DFT results

GGA-PBE run on calcium magnesium titanium oxide (CaMgTi4O8) (No. 38) finished: average distance between Mg and its 6 nearest neighbours = 2.208 Å